Simulation summary

Within HLE17, SnCSi₆ [Cm, monoclinic] is found to have a calculated E_gap of 0.00 eV. Within HSE06, barium silicofluoride (BaSiF₆) [Fm-3m, cubic] ((001) in-plane biaxial strain of +4.5%) is found to have a calculated E_gap of 8.59 eV. W₂ZnO₄ [Fd-3m, cubic] ((111) in-plane biaxial strain of -2.25%) was studied in HSE06, where its calculated E_gap equals 0.00 eV. Ge₃BiGaTe₆ [R3m, rhombohedral] was studied in vdW-DF3-opt1, where its calculated E_gap equals 0.00 eV. Within r2SCAN, rock-salt caesium bromide [Fm-3m, cubic] is found to have a calculated E_gap of 4.89 eV. Measurements on CsBr (Pm-3m) find a band gap of 7.3 eV. Within HISS, δ-tungsten mononitride (+1.5% shear, axes [0001] and [1-100]) is found to have a calculated E_gap of 0.00 eV. ReNCl4 [I4] was studied in HISS, where its calculated E_gap equals 2.36 eV. Pb5CdS5Se [P3m1] (+2% uniaxial strain along [0001]) was studied in PBEsol, where its calculated E_gap equals 0.24 eV. Within optB88-vdW, Ba₄ZnCd [P2/m, monoclinic] is found to have a calculated E_gap of 0.00 eV. Within r2SCAN, KNaTl₂O₂ [Cm, monoclinic] is found to have a calculated E_gap of 1.37 eV. Mg₂TaIn [P4/mmm, tetragonal] (keeping the Mg₂HfIn lattice) was studied in HSE06, where its calculated E_gap equals 0.00 eV. IrNiCuAl₃ [P4mm, tetragonal] was studied in rev-vdW-DF2, where its calculated E_gap equals 0.00 eV. Within HSE06, Fr₆Te₂SeS [P3, trigonal] is found to have a calculated E_gap of 2.19 eV. Within HSE06, δ-Pd2Al3 [P-3m1] (-1% biaxial strain in the (11-20) plane) is found to have a calculated E_gap of 0.00 eV. PtNi3Al4 [Cmmm] was studied in LAK, where its calculated E_gap equals 0.00 eV. Cs2KAlF6 [Fm-3m] (on the lattice of Cs2KSbF6) was studied in HSE06, where its calculated E_gap equals 7.56 eV. Within PBEsol+U, Mg₂CdO₃ [Immm, orthorhombic] is found to have a calculated E_gap of 1.70 eV. NiZnSi [Pmmm, orthorhombic] was studied in HSE06, where its calculated E_gap equals 0.00 eV. Within PBE0, Mg₂SeTe [P3m1, trigonal] (+6.75% shear, axes [0001] and [1-100]) is found to have a calculated E_gap of 3.25 eV. TiIr3O8 [R-3] was studied in r2SCAN, where its calculated E_gap equals 0.00 eV. LaNbS4 [I41/a] was studied in HSE06, where its calculated E_gap equals 2.11 eV. L10 CoPt [P4/mmm] was studied in r2SCAN, where its calculated E_gap equals 0.00 eV. In the lab, CoPt (phase not stated) shows a band gap of 0 eV (metallic, no gap). Within HISS, ZnIn₃AsTe₄ [P1, triclinic] (keeping the ZnIn₃AsSe₄ lattice) is found to have a calculated E_gap of 1.93 eV. Within GW (G0W0 from r2SCAN), Zn₂ScGa₃O₈ [R-3m, rhombohedral] is found to have a calculated E_gap of 4.72 eV. Mo₂WRu₃Ni₆ [C2/m, monoclinic] ((001) in-plane biaxial strain of -3.6%) was studied in HISS, where its calculated E_gap equals 0.00 eV. Within HSE06, AgIn [Amm2] is found to have a calculated E_gap of 0.00 eV. ScIn₂AlN₄ [Pmm2, orthorhombic] was studied in r2SCAN, where its calculated E_gap equals 1.51 eV. Hf2Se4I3Br [P1] was studied in evGW0@r2SCAN, where its calculated E_gap equals 2.69 eV. Within optB88-vdW, Al₅P₂As₃ [R3m, rhombohedral] is found to have a calculated E_gap of 1.47 eV. Within TASK, AlCo₃Pt₂ [P2/m, monoclinic] (keeping the FeCo₃Pt₂ lattice) is found to have a calculated E_gap of 0.00 eV. VCo₃Ga₂ [P4/mmm, tetragonal] was studied in HSE06, where its calculated E_gap equals 0.00 eV. Nb2Pt3 [Immm] was studied in HSE06, where its calculated E_gap equals 0.00 eV.